Computed values

Calculations on TiCuAl2 (space group No. 187) with PBEsol (remark: without LO-TO splitting) yield a highest zone-center phonon frequency of 339 cm⁻¹.
Calculations on CuAu-ordered Al0.5Ga0.5As with HSE06 yield a calculated band gap of 1.88 eV.
Calculations on ZnSiN2 (space group P3m1) with PBE+D3(BJ) yield a bulk modulus of 175 GPa.
With PBEsol, we obtain for BiIn2 (space group No. 225) a density of 7.285 g/cm³, a mean distance to the nearest neighbour of 3.190 Å, a lattice constant a of 7.368 Å and a mean distance from the Bi site to its 8 nearest neighbours of 3.190 Å.